{"formula": "ordered HfS₁.₆Se₀.₄", "case": "neutral Hf-site vacancy (next to 4 S and 2 Se) in a sheet, 30 atoms per supercell", "xc": "HSE12s", "remark": "doubtful: the cell, or its vacuum, may be too small for this result", "work function [eV]": 7.07}
{"formula": "tetragonal PdAg₄Zn₅", "sg": "P4/mmm", "case": "(1 1 0) surface plane, 8.8 Å thick layer", "xc": "DFT (PBEsol)", "work function [eV]": 4.75}
{"formula": "TaNi3", "sg": "R-3m", "case": "(0001) surface, 19.2 Å film", "xc": "hybrid DFT (HSE06)", "work function [eV]": 5.03}
{"formula": "Hf3Se2", "case": "neutral Hf vacancy (10-fold site) in a sheet, 20-atom cell", "xc": "DFT (r2SCAN)", "work function [eV]": 4.27}